Simulation summary

When an O atom (bonded to 4 Hf at 2.10 to 2.45 Å; 2.4 Å from the defect's centre; 2.5 Å into the monoclinic HfO2 from the interface) at an O vacancy (charge +1; spin moment 1 μB; 1.5 Å into the monoclinic HfO2 from the interface) in a stack of monoclinic HfO$_{2}$(001)/amorphous SiO$_{2}$ stack is calculated with HSE06 hybrid DFT (remark: one small model of the interface), the ground-state O partial charge from intrinsic atomic orbitals is -0.81 e.
When an O atom (bonded to 2 Si at 1.60 to 1.61 Å with an angle of 129°; 5.3 Å into the amorphous SiO2 from the interface) in a stack of SiO$_{2}$-covered Si(001) is calculated with HSE06 hybrid DFT (remark: one small model of the interface), the ground-state O partial charge from intrinsic atomic orbitals is -0.93 e.
We ran HSE06 hybrid DFT on an O atom (bonded to 2 Si at 1.66 Å and 1 La at 2.98 Å; 2.8 Å into the amorphous SiO2 from the Si/SiO2 interface at the channel's upper face) in a stack of La-doped HfO2/SiO2 on Si(001) (remark: one small model of the interface) and found that its ground-state O partial charge from intrinsic atomic orbitals is -0.92 e.
When an O atom (bonded to 1 Si at 1.64 Å and 2 In at 2.07 to 2.15 Å; at the interface) in a stack of amorphous SiO2 on amorphous InGaZnO4 is calculated with HSE06 hybrid DFT (remark: one small model of the interface), the ground-state O partial charge from intrinsic atomic orbitals is -0.88 e.
We ran HSE06 hybrid DFT on an O atom (bonded to 2 Si at 1.58 to 1.75 Å with an angle of 155°; 2.3 Å from the defect's centre; 1.6 Å into the amorphous SiO2 from the interface at the C face (000-1) of 4H-SiC) at interstitial H (charge -1; 1.7 Å into the amorphous SiO2 from the interface at the C face (000-1) of 4H-SiC) in a stack of SiO2 on the polar faces of 4H-SiC (remark: one small model of the interface; atoms move off their sites) and found that its ground-state O partial charge from intrinsic atomic orbitals is -0.93 e.